When the Ta_{Hf} defect in ferroelectric orthorhombic HfO2 (total magnetic moment 1 μB for q = -2 and 0 μB for q = -3, metastable configuration at q = -3) is calculated with HSE06 (remark: one charge is never the lowest (negative U); such barriers missed their lab check, and real ones can be far lower), the Eb,n (classical, CC diagram, q = -2 before capture) is 0.06 eV and the ΔEb for e⁻ capture (Marcus), initial charge state -2 is 0.03 eV.

We ran r2SCAN on B on Si's site in 4H-SiC (space group P63mc) (on the hexagonal site of Si, net spin 1 μB at charge 0 and 0 μB at charge -1) (remark: such barriers missed their lab check, and real ones can be far lower) and found that its Eb,n (classical, CC diagram, q = 0 before capture) is 1.16 eV.